Calculated properties

formula, symmetry, method, formation energy [eV per atom], experiment
ScNbO4, I-4m2, HSE06, -3.20, -
tetragonal TlBF₄ (thallium tetrafluoroborate), #141, r2SCAN+rVV10, -2.84, -
orthorhombic SbBO₃, #57, r2SCAN+rVV10, -1.97, -
cubic K₃BiTe₃, #198, r2SCAN+rVV10, -0.95, -
cubic Fe₅Ni₄Ge₄, #215, r2SCAN, -0.10, -
monoclinic Rb₂NaOsO₆, #9, r2SCAN, -1.43, -
rhombohedral La₂RhBr₂, #166, r2SCAN+D3, -1.54, -
triclinic Na₄ZnO₃, #2, r2SCAN, -1.47, -
AgMoF8, I-4m2, HSE06, -2.04, -
molybdenum(VI) oxide-II, -, r2SCAN+rVV10, -2.07, "MoO3 (orthorhombic MoO3 type, Pnma): formation enthalpy = -180.3 kcal/mol (298 K)"
half-Heusler VRuSb, F-43m, r2SCAN, -0.32, -
monoclinic TeSe₃O₈, #6, r2SCAN, -0.78, -
orthorhombic Ca₂Cu₂O₅, #63, r2SCAN, -1.78, -
LiTiCl3, C222, r2SCAN+U+rVV10, -1.93, -
monoclinic MnVF₄, #3, r2SCAN+U, -2.95, -
tetragonal Ba₂Eu₂Sb₂O, #139, PBE, -1.64, -